1. MgLa<sub>2</sub>SnO<sub>6</sub> (#148), +2.4% [0001] uniaxial strain: r2SCAN+D3(BJ)-ATM elastic strain energy 4.881 meV per atom, uniaxial stress (tension positive) 5.011 GPa
2. Cd2Zn2Se3Te (Pm), +6.75% shear strain between [001] and [010]: PBEsol elastic strain energy 6.969 meV per atom, shearing stress (τ) 1.244 GPa
3. GaAlAsSb (#25), (001)-plane biaxial strain: -0.8%: rSCAN elastic strain energy 1.184 meV per atom, mean in-plane stress σ<sub>∥</sub> (positive = tensile) -0.890 GPa
4. NbAs (I41md), -2% biaxial strain in the (110) plane: vdW-DF3-opt2 elastic strain energy 18.35 meV per atom, mean in-plane stress σ<sub>∥</sub> (positive = tensile) -8.512 GPa